* atomic N adsorbed on GaN(10-10), with one F on each top Ga and one H on each top N, coverage 1.01 per nm²: r2SCAN+rVV10 (remark: at best metastable, as a reacted form is lower in r2SCAN+rVV10; a bond of the surface opens) shortest bond from adsorbate N to surface Ga 1.86 Å, shortest bond from adsorbate N to surface N 1.38 Å